DFT results

pseudomorphic Si0.5Ge0.5 on Si(001), Si atom (bonded to 2 Si at 2.37 to 2.50 Å and 1 Ge at 2.41 Å; 1.9 Å from the defect's centre; 3.5 Å into the Si0.5Ge0.5 from the interface) at a Si vacancy (charge -1; spin moment 1 μB; 4.9 Å into the Si0.5Ge0.5 from the interface) in a stack; PBEsol ΔSCF on HSE06 geometries (remark: atoms' shifts narrowly missed their lab check; one small model of the interface; includes a move of the unpaired electrons, which photoemission may not show; the frozen core made Si's shifts 12% too large in test molecules); final-state component of the Si 2p CLS vs. the same atom in the defect-free cell: -0.42 eV